Task: estimate the DFT (PBEsol) result for the (100) face of Ti$_{2}$Co$_{3}$Al (Cmmm) (8.2 Å film).
Answer: net magnetic moment μ 0.00 μB per atom

Task: estimate the r2SCAN meta-GGA result for the (111) face of face-centered cubic Ni (12.0 Å film).
Answer: net magnetic moment μ 0.76 μB per atom

Task: estimate the r2SCAN meta-GGA result for an isolated sheet of HMnCl$_{3}$ (P$\bar{1}$) (2 layers) (remark: not the ground state).
Answer: net magnetic moment μ 1.00 μB per atom

Task: estimate the HSE06 hybrid DFT result for the (100) surface of HoSF (P4/nmm) (5.6 Å film).
Answer: net magnetic moment μ 1.33 μB per atom

Task: estimate the DFT (PBEsol) result for ZnCoTe$_{2}$O$_{6}$ (P2$_{1}$/c).
Answer: net magnetic moment μ 0.30 μB per atom

Task: estimate the DFT (PBEsol) result for Ru$_{2}$CoNi$_{3}$ (P3m1).
Answer: net magnetic moment μ 0.50 μB per atom

Task: estimate the HSE12s result for the (010) face of La$_{3}$Mn$_{2}$N$_{5}$ (Immm) (7.5 Å film) (remark: not the ground state).
Answer: net magnetic moment μ 0.64 μB per atom

Q: What does DFT-LDA give for the (11$\bar{2}$0) face of AgCrTe$_{2}$ (R$\bar{3}$m) (5.9 Å film)?
A: The net magnetic moment μ is 0.75 μB per atom.

Task: estimate the HSE12 result for the (010) face of CrIr$_{5}$ (Cmmm) (11.4 Å film).
Answer: net magnetic moment μ 0.20 μB per atom

Task: estimate the HSE06 hybrid DFT result for the (001) face of Fe$_{2}$Pd$_{5}$ (C2/c) (7.0 Å film).
Answer: net magnetic moment μ 1.20 μB per atom

Task: estimate the r2SCAN meta-GGA result for the (100) face of K$_{2}$CuVS$_{4}$ (Fddd) (5.3 Å film).
Answer: net magnetic moment μ 0.12 μB per atom

Q: What does vdW-DF2 give for the (100) surface of LuVO3 (Pnma) (11.1 Å film)?
A: The net magnetic moment μ is 0.40 μB per atom.